First-principles data

r2SCAN+U gives CsZnCoF6 in Imma a max. atomic moment of 3.13 Bohr magnetons, a spontaneous magnetization of 0.00 T and an E(lowest non-FM order) − E(FM) of -30 meV per magnetic atom.